{"compound": "WN", "space_group": "P63mc", "system": "(10-10) surface, 10.0 Å film", "method": "GGA-PBE", "remark": "doubtful: it includes the strain energy of another functional's geometry", "surface energy σ [J/m²]": 1.02}
{"compound": "MgZn5O6", "space_group": "P31m", "system": "(10-10) surface, 14.6 Å film", "method": "PBE+D3", "remark": "doubtful: it includes the strain energy of another functional's geometry", "surface energy σ [J/m²]": 1.28}
{"compound": "B20 RuGe", "space_group": "P213", "system": "(001) surface, 7.2 Å film", "method": "SevenNet-0 (machine-learned potential)", "surface energy σ [J/m²]": 1.18}
{"compound": "orthorhombic Ta2WMo2 intermetallic", "space_group": "Fmmm, orthorhombic", "system": "(0 1 0) face, 9.1 Å slab", "method": "r2SCAN meta-GGA", "remark": "doubtful: it includes the strain energy of another functional's geometry", "surface energy σ [J/m²]": 2.84}
{"compound": "hexagonal Al2CO", "space_group": "P-6m2, hexagonal", "system": "(11-20) face, 8.7 Å slab", "method": "GGA-PBE", "surface energy σ [J/m²]": 1.19}
{"compound": "SnGe2N4", "space_group": "P21/m", "system": "(010) surface, 8.0 Å film", "method": "MACE-MPA-0+D3(BJ) (machine-learned potential)", "surface energy σ [J/m²]": 1.74}
{"compound": "N-melilite La2Si3N4O3", "system": "(1 0 0) face, 7.8 Å slab", "method": "r2SCAN meta-GGA", "remark": "doubtful: it includes the strain energy of another functional's geometry", "surface energy σ [J/m²]": 2.32}
{"compound": "Ga3Al2P5", "space_group": "R3m", "system": "(11-20) surface, 5.8 Å film", "method": "optB88-vdW", "remark": "doubtful: it includes the strain energy of another functional's geometry", "surface energy σ [J/m²]": 1.05}
{"compound": "ScInN2", "space_group": "P4/mmm", "system": "(110) surface, 4.5 Å film", "method": "GGA-PBE", "remark": "doubtful: it includes the strain energy of another functional's geometry", "surface energy σ [J/m²]": 0.85}
{"compound": "rhombohedral PdAu intermetallic", "space_group": "R-3m, rhombohedral", "system": "(11-20) face, 4.2 Å slab", "method": "EAM (force field)", "surface energy σ [J/m²]": 1.47}
{"compound": "monoclinic hafnium zirconium oxide HfZrO4", "space_group": "Pc, monoclinic", "system": "(0 1 0) face, 5.0 Å slab", "method": "GGA-PBEsol", "surface energy σ [J/m²]": 1.71}
{"compound": "monoclinic GeSiN2O", "space_group": "Cc, monoclinic", "system": "(0 1 0) face, 11.3 Å slab", "method": "GGA-PBEsol", "surface energy σ [J/m²]": 1.90}
{"compound": "orthorhombic NiPtGeSi", "space_group": "Pmc2_1, orthorhombic", "system": "(0 1 0) face, 17.6 Å slab", "method": "MACE-MPA-0 (machine-learned potential)", "surface energy σ [J/m²]": 1.52}
{"compound": "Bi-I", "system": "(10-11) face, 7.4 Å slab", "lab value": "Bi (phase not stated): mean surface energy = 0.55 J/m² (523 K)", "method": "GGA-PBE", "surface energy σ [J/m²]": 0.26}
{"compound": "Nb3Te4", "space_group": "P63/m", "system": "(0001) surface, 7.3 Å film", "method": "GGA-PBE", "surface energy σ [J/m²]": 0.78}
{"compound": "monoclinic B4N3P", "space_group": "Cm, monoclinic", "system": "(0 1 0) face, 4.1 Å slab", "method": "GGA-PBEsol", "surface energy σ [J/m²]": 1.19}
{"compound": "tetragonal LiAg intermetallic", "space_group": "I4_1/amd, tetragonal", "system": "(0 0 1) face, 9.1 Å slab", "method": "PET-MAD-S 1.6 (machine-learned potential)", "surface energy σ [J/m²]": 0.72}
{"compound": "trigonal Al2CS", "space_group": "P3m1, trigonal", "system": "(11-20) face, 5.2 Å slab", "method": "MACE-MPA-0+D3(BJ) (machine-learned potential)", "surface energy σ [J/m²]": 1.47}
{"compound": "orthorhombic lanthanum titanium germanide LaTiGe2", "space_group": "Cmcm, orthorhombic", "system": "(0 0 1) face, 6.2 Å slab", "method": "GGA-PBE", "remark": "doubtful: it includes the strain energy of another functional's geometry", "surface energy σ [J/m²]": 1.25}
{"compound": "LaNiSi", "space_group": "I41md", "system": "(100) surface, 8.4 Å film", "method": "r2SCAN meta-GGA", "surface energy σ [J/m²]": 1.35}
{"compound": "rock-salt BiY", "space_group": "Fm-3m, cubic", "system": "(0 0 1) face, 19.0 Å slab", "method": "r2SCAN+rVV10", "remark": "doubtful: it includes the strain energy of another functional's geometry", "surface energy σ [J/m²]": 0.67}
{"compound": "trigonal manganese iron telluride MnFeTe2", "space_group": "P-3m1, trigonal", "system": "(11-20) face, 6.2 Å slab", "method": "GGA-PBE", "surface energy σ [J/m²]": 0.62}
{"compound": "hexagonal lithium silver phosphide Li2AgP", "space_group": "P6_3/mmc, hexagonal", "system": "(0001) face, 11.4 Å slab", "method": "GGA-PBEsol", "surface energy σ [J/m²]": 0.49}
{"compound": "rhombohedral GeSb2Te4", "space_group": "R-3m, rhombohedral", "system": "(10-11) face, 11.0 Å slab", "method": "GGA-PBE", "remark": "doubtful: it includes the strain energy of another functional's geometry", "surface energy σ [J/m²]": 0.21}
{"compound": "orthorhombic zirconium titanium oxide ZrTiO4", "space_group": "P2_12_12, orthorhombic", "system": "(0 1 0) face, 5.1 Å slab", "method": "GGA-PBEsol", "remark": "doubtful: it includes the strain energy of another functional's geometry", "surface energy σ [J/m²]": 1.13}
{"compound": "rhombohedral LaOF", "space_group": "R-3m", "system": "(11-20) surface, 8.0 Å film", "method": "SevenNet-0 (machine-learned potential)", "surface energy σ [J/m²]": 0.75}
{"compound": "MnP-type NiSi", "system": "(1 0 0) face, 5.1 Å slab", "method": "GGA-PBEsol", "surface energy σ [J/m²]": 2.38}
{"compound": "rhombohedral WTeO6", "space_group": "R-3, rhombohedral", "system": "(10-10) face, 7.3 Å slab", "method": "PET-OMAD-S (machine-learned potential)", "surface energy σ [J/m²]": 0.86}
{"compound": "tetragonal Al5P3Sb2", "space_group": "I-4m2, tetragonal", "system": "(1 0 0) face, 8.1 Å slab", "method": "GGA-PBE", "remark": "doubtful: it includes the strain energy of another functional's geometry", "surface energy σ [J/m²]": 0.67}
{"compound": "tetragonal zirconium oxide ZrO2", "space_group": "P4_2/nmc, tetragonal", "system": "(1 0 0) face, 9.0 Å slab", "lab value": "ZrO2 (tetragonal, P42/nmc): mean surface energy = 0.9 J/m² (powder, nanostructure, surface enthalpy, nanocrystalline, area from XRD crystallite size, oxide melt solution calorimetry)", "method": "MACE-MPA-0 (machine-learned potential)", "surface energy σ [J/m²]": 1.26}
{"compound": "C11b CuHf2", "system": "(0 0 1) face, 5.5 Å slab", "method": "r2SCAN meta-GGA", "remark": "doubtful: it includes the strain energy of another functional's geometry", "surface energy σ [J/m²]": 2.69}
{"compound": "monoclinic scandium gallium nitride Sc4GaN5", "space_group": "C2/m, monoclinic", "system": "(1 1 0) face, 5.9 Å slab", "method": "GGA-PBEsol", "surface energy σ [J/m²]": 2.68}